DFT results

Crystal; Symmetry; observed; Theory; Remark; Result
europium palladium arsenide Eu3Pd4As4; Pmmm; -; DFT (r2SCAN); the magnetic order is undecided; "maximum local magnetic moment 6.76 Bohr magnetons; μ_0M 0.00 T; abs((N_↑ − N_↓)/(N_↑ + N_↓)) at E_F 0.0 %; ferromagnetic stabilization energy relative to the lowest competing magnetic order -2 meV per magnetic atom"
Gd3GaC3; Pmma; -; DFT (r2SCAN); -; enthalpy of formation -0.47 eV/atom
intermetallic Fe3Al; Fm-3m; density = 6720 kg/m³ (DO3, nominal Fe3Al, alloy listed with about 2.5 wt% Cr and 1 wt% Nb); DFT (PBE); -; "ρ_calc 6.83 g cm⁻³; signed distance to the hull of all other phases (positive above) 5 meV/atom; cohesive energy per atom 4.73 eV/atom; total DOS at the Fermi energy 0.75 per eV per atom"
nickel manganese vanadium oxide NiMnVO4; Imma; -; DFT (r2SCAN); -; net spin moment 0.57 μB per atom
intermetallic SmAu4Cd2; I4/mmm; -; DFT (r2SCAN); -; "ρ_calc 13.68 g cm⁻³; signed distance to the hull of all other phases (positive above) -32 meV/atom; total DOS at the Fermi energy 0.44 per eV per atom"
lithium chromium molybdenum oxide LiCrMo2O8; P2; -; r2SCAN+U; -; calculated energy band gap 1.76 eV
CrV2O6; P42/mnm; -; DFT (r2SCAN); -; "maximum local magnetic moment 2.24 Bohr magnetons; μ_0M 0.53 T; abs((N_↑ − N_↓)/(N_↑ + N_↓)) at E_F 100 %; ferromagnetic stabilization energy relative to the lowest competing magnetic order 15 meV per magnetic atom"
I-WCu2S4; -; -; HSEsol; -; mean atomic volume 20.5 Å^3/atom